Calculated properties

PET-OMAD-S (machine-learned potential) run on MgZn2O3 (space group No. 44), +1.8% shear strain between [001] and [100] finished: total energy per atom referenced to zero strain = 0.723 meV per atom, stress in shear = 1.115 GPa
WC run on ScAl3O6 (space group Cm), +3.6% biaxial strain in the (100) plane, other dimensions held finished: total energy per atom referenced to zero strain = 33.27 meV per atom, average in-plane stress (tensile positive) = 13.36 GPa
PET-OMat-S (machine-learned potential) run on SrPdZnGe2 (space group No. 119), -1.5% uniaxial strain along [100] finished: total energy per atom referenced to zero strain = 1.171 meV per atom, uniaxial stress σ (positive in tension) = -1.210 GPa
MACE-MPA-0 (machine-learned potential) run on LuMnHg2 (space group No. 123), -1% biaxial strain in the (100) plane finished: total energy per atom referenced to zero strain = 0.838 meV per atom, average in-plane stress (tensile positive) = -0.589 GPa
PET-MAD-S 1.6 (machine-learned potential) run on CdZnO2 (space group No. 156), -0.5% biaxial strain in the (0001) plane finished: total energy per atom referenced to zero strain = 0.310 meV per atom, average in-plane stress (tensile positive) = -0.721 GPa
MACE-MPA-0 (machine-learned potential) run on Co8GeSi7 (space group No. 146), +5.4% shear strain between [0001] and [1-100] finished: total energy per atom referenced to zero strain = 12.01 meV per atom, stress in shear = 6.429 GPa
GFN1-xTB (tight binding) run on Pb2SeTe (space group No. 166), +1% biaxial strain in the (0001) plane, other dimensions held finished: total energy per atom referenced to zero strain = 3.642 meV per atom, average in-plane stress (tensile positive) = 2.022 GPa
CHGNet 0.3.0 (machine-learned potential) run on LaCu4Ni (space group No. 65), -1% biaxial strain in the (001) plane finished: total energy per atom referenced to zero strain = 1.303 meV per atom, average in-plane stress (tensile positive) = -1.421 GPa
LDA run on AlNbO4 (space group No. 65), +3% uniaxial strain along [001], other dimensions held finished: total energy per atom referenced to zero strain = 13.81 meV per atom, uniaxial stress σ (positive in tension) = 14.75 GPa
PBEsol run on Si5GeN8 (space group Cc), +1% biaxial strain in the (001) plane finished: total energy per atom referenced to zero strain = 2.924 meV per atom, average in-plane stress (tensile positive) = 4.460 GPa
PET-OMat-S (machine-learned potential) run on Eu3FeO (space group No. 221), -3% biaxial strain in the (110) plane, other dimensions held finished: total energy per atom referenced to zero strain = 14.72 meV per atom, average in-plane stress (tensile positive) = -3.322 GPa
PET-OMat-S (machine-learned potential) run on ZrSn2PtSe8 (space group C2/m), +1.5% shear strain between [001] and [010] finished: total energy per atom referenced to zero strain = 0.230 meV per atom, stress in shear = 0.192 GPa
PET-MAD-S 1.6 (machine-learned potential) run on Al3P2As (space group P3m1), +4.5% shear strain between [1-100] and [11-20] finished: total energy per atom referenced to zero strain = 6.228 meV per atom, stress in shear = 2.149 GPa
r²SCAN run on Nb3TaO8 (space group C222), +1% biaxial strain in the (100) plane finished: total energy per atom referenced to zero strain = 1.668 meV per atom, average in-plane stress (tensile positive) = 2.471 GPa
GFN1-xTB (tight binding) run on Ge3Si5 (space group Pmm2), +3% biaxial strain in the (001) plane finished: total energy per atom referenced to zero strain = 14.34 meV per atom, average in-plane stress (tensile positive) = 3.225 GPa
MACE-MPA-0 (machine-learned potential) run on Cd3S2Se (space group No. 8), -2.25% biaxial strain in the (100) plane finished: total energy per atom referenced to zero strain = 4.959 meV per atom, average in-plane stress (tensile positive) = -1.288 GPa
SevenNet-l3i5 (machine-learned potential) run on CuNi3In2 (space group No. 187), +1% biaxial strain in the (0001) plane, other dimensions held finished: total energy per atom referenced to zero strain = 2.634 meV per atom, average in-plane stress (tensile positive) = 2.575 GPa
SevenNet-l3i5 (machine-learned potential) run on Ga8P7As (space group No. 146), +1% biaxial strain in the (0001) plane finished: total energy per atom referenced to zero strain = 1.415 meV per atom, average in-plane stress (tensile positive) = 1.157 GPa
PET-OMAD-S (machine-learned potential) run on Al8P3As5 (space group No. 160), +2% biaxial strain in the (0001) plane, other dimensions held finished: total energy per atom referenced to zero strain = 9.546 meV per atom, average in-plane stress (tensile positive) = 3.325 GPa
SevenNet-l3i5 (machine-learned potential) run on CuInSe2 (space group No. 31), -1% biaxial strain in the (010) plane finished: total energy per atom referenced to zero strain = 1.249 meV per atom, average in-plane stress (tensile positive) = -0.770 GPa
SevenNet-l3i5 (machine-learned potential) run on Ge2SiN4 (space group No. 11), +1.5% biaxial strain in the (001) plane, other dimensions held finished: total energy per atom referenced to zero strain = 7.018 meV per atom, average in-plane stress (tensile positive) = 6.114 GPa
PBEsol run on TeMoO6, 2D sheet, +4.5% biaxial strain in its plane finished: total energy per atom referenced to zero strain = 28.96 meV per atom, mean in-plane 2D stress (positive = tensile) = 5.107 N/m
PBE run on cubic Laves phase SrIr2, -2.4% uniaxial strain along [111] finished: total energy per atom referenced to zero strain = 5.870 meV per atom, uniaxial stress σ (positive in tension) = -4.011 GPa
rigid-ion Morse (force field) run on Sr2CaTi3O9 (space group No. 65), -1% uniaxial strain along [010] finished: total energy per atom referenced to zero strain = 0.988 meV per atom, uniaxial stress σ (positive in tension) = -2.691 GPa
GFN1-xTB (tight binding) run on Al2PAs (space group No. 156), +1.2% biaxial strain in the (0001) plane finished: total energy per atom referenced to zero strain = 2.823 meV per atom, average in-plane stress (tensile positive) = 1.734 GPa
PBEsol run on Sc5In2N7 (space group C2/m), -2.25% biaxial strain in the (001) plane, other dimensions held finished: total energy per atom referenced to zero strain = 20.10 meV per atom, average in-plane stress (tensile positive) = -12.64 GPa
LDA run on Cs2ZnS2 (space group Ibam), +3% biaxial strain in the (001) plane finished: total energy per atom referenced to zero strain = 7.586 meV per atom, average in-plane stress (tensile positive) = 1.354 GPa
MEAM (force field) run on MnFeNi2 (space group No. 65), +2.4% biaxial strain in the (100) plane, other dimensions held finished: total energy per atom referenced to zero strain = 15.30 meV per atom, average in-plane stress (tensile positive) = 8.285 GPa
MACE-MPA-0 (machine-learned potential) run on buetschliite (K2CaC2O6), -1.5% biaxial strain in the (0001) plane finished: total energy per atom referenced to zero strain = 2.766 meV per atom, average in-plane stress (tensile positive) = -2.043 GPa
GFN1-xTB (tight binding) run on HfTi4N5 (space group No. 87), -2.4% uniaxial strain along [100] finished: total energy per atom referenced to zero strain = 5.060 meV per atom, uniaxial stress σ (positive in tension) = -7.645 GPa
PET-OMat-S (machine-learned potential) run on Ba2Mn2Sb2O (space group P63/mmc), -1% uniaxial strain along [0001] finished: total energy per atom referenced to zero strain = 0.444 meV per atom, uniaxial stress σ (positive in tension) = -0.484 GPa
MACE-MPA-0 (machine-learned potential) run on LiNbSO (space group No. 25), -2.4% uniaxial strain along [100], other dimensions held finished: total energy per atom referenced to zero strain = 4.243 meV per atom, uniaxial stress σ (positive in tension) = -3.639 GPa